DFT-PBEsol gives Ga$_2$CO [P3m1] a DOS near E$_F$ (about ±0.2 eV) of 0.124 states/eV per atom, a VRH shear modulus G of 60.62 GPa, an isotropic Young's modulus in the Voigt–Reuss–Hill (VRH) scheme of 159.3 GPa, an elastic stiffness c11 of 240.1 GPa, an elastic stiffness c12 of 140.2 GPa and an elastic stiffness c13 of 79.86 GPa.
DFT-r2SCAN gives the (010) surface of HfVSi4 [Amm2] (3.6 Å film) a DOS near E$_F$ (about ±0.2 eV) of 0.949 states/eV per atom.
DFT-PBEsol predicts that IrCoNiSi$_6$ [P3m1] has a DOS near E$_F$ (about ±0.2 eV) of 0.239 states/eV per atom.
DFT-PBE predicts that a film, in (11$\bar{2}$0) orientation, of LiPd (approximately 10 Å thick, with Cd on the outermost Li sites) has a DOS near E$_F$ (about ±0.2 eV) of 0.331 states/eV per atom.
optB88-vdW gives a (001) slab of ReTe$_2$ [Pa$\bar{3}$] (thickness t = 6.5 Å) a DOS near E$_F$ (about ±0.2 eV) of 0.596 states/eV per atom.
DFT-r2SCAN gives a (001) slab of orthorhombic CrB (thickness t = 8.7 Å) a DOS near E$_F$ (about ±0.2 eV) of 0.561 states/eV per atom, a degree of spin polarisation around E$_F$ of 19.18 % and a maximum spin magnetic moment on a single atom of 1.916 Bohr magnetons.
LDA (VWN) predicts that the (001) surface of Ag [Fm-3m] (8.1 Å film) has a DOS near E$_F$ (about ±0.2 eV) of 0.286 states/eV per atom.
r2SCAN+rVV10 gives B2 ScAg a DOS near E$_F$ (about ±0.2 eV) of 0.731 states/eV per atom and a ⟨v$_F$⟩ of 5.162 10⁵ m/s.
DFT-PBE gives a (10$\bar{1}$1) slab of Ga$_3$Ge$_2$ [R$\bar{3}$m] (thickness t = 7.9 Å) a DOS near E$_F$ (about ±0.2 eV) of 0.413 states/eV per atom.
DFT (LDA) predicts that CSi$_3$ [R3m] has a DOS near E$_F$ (about ±0.2 eV) of 0.222 states/eV per atom and a ⟨v$_F$⟩ of 8.000 10⁵ m/s.
DFT-PBE predicts that a (0001) film of Cu (about 13 Å thick, with Ir for the outermost Cu) has a DOS near E$_F$ (about ±0.2 eV) of 0.759 states/eV per atom.
revPBE predicts that Sn$_2$CGe [R3m] has a DOS near E$_F$ (about ±0.2 eV) of 0.183 states/eV per atom and a ⟨v$_F$⟩ of 4.442 10⁵ m/s.
DFT-PBE predicts that CdSnP$_2$ [R3m] has a DOS near E$_F$ (about ±0.2 eV) of 0.142 states/eV per atom.
DFT (LDA) gives a nanosheet of ZrTaSnS$_6$ [Cm] (2-layer) a DOS near E$_F$ (about ±0.2 eV) of 0.244 states/eV per atom.
DFT-PBE predicts that a (001) slab of FeB-type TiSi (thickness t = 10.0 Å) has a DOS near E$_F$ (about ±0.2 eV) of 0.871 states/eV per atom.
DFT-PBE predicts that a (010) slab of ordered Hf$_{0.5}$Ti$_{0.5}$MoC$_2$ [C2/m] (thickness t = 6.2 Å) has a DOS near E$_F$ (about ±0.2 eV) of 0.553 states/eV per atom.
DFT-PBE gives a (11$\bar{2}$0) slab of TaNb$_2$P$_3$ [P$\bar{6}$m2] (thickness t = 8.3 Å) a DOS near E$_F$ (about ±0.2 eV) of 0.516 states/eV per atom.
DFT-PBE gives a (10$\bar{1}$1) slab of rhombohedral GeSb$_2$Te$_4$ (thickness t = 7.5 Å) a DOS near E$_F$ (about ±0.2 eV) of 0.641 states/eV per atom.
rSCAN predicts that a nanosheet of black As (4-layer) has a DOS near E$_F$ (about ±0.2 eV) of 0.056 states/eV per atom.
DFT-PBEsol predicts that RuCoAl$_2$ [P4/mmm] has a DOS near E$_F$ (about ±0.2 eV) of 0.597 states/eV per atom and a ⟨v$_F$⟩ of 3.791 10⁵ m/s.
DFT-r2SCAN predicts that a film, in (010) orientation, of FeNiB$_2$ (thickness: approx. 9 Å, indexing: ordered cell) has a DOS near E$_F$ (about ±0.2 eV) of 0.373 states/eV per atom.
vdW-DF gives the (11-20) surface of AlB2-type HfB2 [P6/mmm] (6.3 Å film) a DOS near E$_F$ (about ±0.2 eV) of 0.368 states/eV per atom.
DFT-PBEsol predicts that a (100) slab of CeAuSb$_2$ [P4/nmm] (thickness t = 4.4 Å) (remark: doubtful) has a DOS near E$_F$ (about ±0.2 eV) of 1.825 states/eV per atom.
DFT-r2SCAN gives a (100) slab of LaCuSbO [P4/nmm] (thickness t = 6.1 Å) a DOS near E$_F$ (about ±0.2 eV) of 0.102 states/eV per atom.
DFT-PBE gives BiPd [P6$_3$/mmc] a DOS near E$_F$ (about ±0.2 eV) of 0.492 states/eV per atom and a ⟨v$_F$⟩ of 8.469 10⁵ m/s.
PW91 gives a film, in (010) orientation, of NiCu$_5$ (thickness t ≈ 11 Å) a DOS near E$_F$ (about ±0.2 eV) of 0.409 states/eV per atom.
PW91 gives the (111) surface of AuCu3-type ScIn3 [Pm-3m] (5.1 Å film) a DOS near E$_F$ (about ±0.2 eV) of 0.967 states/eV per atom.
DFT-PBE gives SnSi2Ge3 [P3m1] (remark: doubtful) a DOS near E$_F$ (about ±0.2 eV) of 0.045 states/eV per atom.
optB88-vdW gives a (10$\bar{1}$0) slab of HfZr$_2$N$_3$ [P$\bar{3}$m1] (thickness t = 11.1 Å) a DOS near E$_F$ (about ±0.2 eV) of 0.373 states/eV per atom.
DFT-PBEsol gives Si$_2$CGe [Pmn2$_1$] a DOS near E$_F$ (about ±0.2 eV) of 0.171 states/eV per atom.
WC predicts that a (0001) film of AuAg3 (about 9 Å thick) (remark: doubtful) has a DOS near E$_F$ (about ±0.2 eV) of 0.194 states/eV per atom.
RPBE predicts that a (010) slab of TiNbGe$_2$ [Cmmm] (thickness t = 9.4 Å) has a DOS near E$_F$ (about ±0.2 eV) of 0.667 states/eV per atom.